Simulation summary

Within PBEsol ΔSCF on r2SCAN+rVV10 geometries, a surface Si atom (bonded to 3 Si, and to F of the adsorbate; 0.3 Å below the adsorbate-free surface's top heavy atom) beside reacted SiMe3F (split into C3H9Si (on Si) and F (on Si)) on clean Si(100)-p(2×2) with buckled dimers (coverage 0.85 per nm²) (remark: its lab check passed, but had no case like this; other products may be lower) is found to have a Si 2p3/2 BE (vs. E_vac of the adsorbate-free surface, one-point calibration to experiment) of 105.27 eV and an E_B(Si 2p3/2) − E_B(substrate Si 2p3/2) of 0.93 eV.

A surface Si atom (bonded to 4 O, and to N of the adsorbate; 1.5 Å below the adsorbate-free surface's top heavy atom) beside intact adsorbed NEt3 on dehydrated amorphous SiO₂ with strained, exposed Si sites and 1.4 free OH/nm² (coverage 0.69 per nm²) was studied in r2SCAN ΔSCF on r2SCAN+rVV10 geometries (remark: its lab check passed, but had no case like this; one small patch, and a learned potential made the glass; the surface is metastable, as it has a lower form), where its Si 2p3/2 BE (vs. E_vac of the adsorbate-free surface, one-point calibration to experiment) equals 109.04 eV, its E_B(Si 2p3/2) − E_B(substrate Si 2p3/2) equals 0.23 eV, its initial-state component of the Si 2p3/2 binding energy shift with respect to the substrate line equals 0.65 eV and its Si 2p3/2 XPS shift due to final-state effects, measured from the substrate's own peak equals -0.42 eV.